DFT results

ScYTe3 (space group P21/m) by r2SCAN+rVV10 => effective mass of holes at 7° to the a-axis 0.26 m_0, b-axis hole mass m_h,b 0.73 m_0, hole effective mass at 7 degrees from the direction perpendicular to the ab plane 0.86 m_0
1T-HfS2 (space group P-3m1) by r2SCAN+rVV10 => valence-band hole effective mass within the ab plane 2.6 m_0, hole mass parallel to the c-axis 0.33 m_0
PbPuAs2O8 (space group C2/m) by r2SCAN => b-axis hole mass m_h,b 2.1 m_0, hole effective mass at 4° from the normal to the bc plane 25 m_0
RbAgN2O6 (space group P21/c) by r2SCAN => b-axis hole mass m_h,b 5.5 m_0, m_h* along a 10 m_0
RbWF6 (space group P-1) by r2SCAN+U => m_h at 5° to [001] 12 m_0, hole effective mass at 5° from the normal to the ac plane 38 m_0
Na2BrO6Cl (space group P21) by r2SCAN => effective mass of holes in the [10−1] direction 8.0 m_0, b-axis hole mass m_h,b 9.0 m_0, effective mass of holes in the [101] direction 14 m_0
Ag2CuCoO4 (space group P2/m) by r2SCAN+U => b-axis hole mass m_h,b 0.60 m_0, hole mass parallel to the c-axis 1.1 m_0
In5Y3S12 (space group P21/m) by r2SCAN => b-axis hole mass m_h,b 1.2 m_0, hole effective mass at 19 degrees from the direction perpendicular to the ab plane 11 m_0, effective mass of holes at 19° to the a-axis 17 m_0